## Y3Ge4(001) [Cmcm] on an Au(100) [Fm-3m] substrate, fit 3
r²SCAN+rVV10 results
work of separation: 2.60 J/m²
shortest distance across: 2.49 Å
contact potential: -2.31 eV

## Ga2Te5(101) [I4/m] on a ScPdSb(110) [F-43m] substrate
r²SCAN+rVV10 results
work of separation: 1.15 J/m²
shortest distance across: 2.65 Å
interface dipole: 0.365 eV

## Pt(111) [Fm-3m] on an AgInSe2(101) [I-42d] substrate
r²SCAN+rVV10 results
remark: this method failed a lab check: work of separation
work of separation: 1.88 J/m²

## Zr(0001) [P6_3/mmc] on a TmOI(001) [P4/nmm] substrate
r²SCAN+rVV10 results
remark: this method failed a lab check: work of separation
work of separation: 0.518 J/m²